[PBE0] MgZn4S5 (R3m), -3.6% uniaxial strain along [11-20], other dimensions held: theoretical band gap = 4.17 eV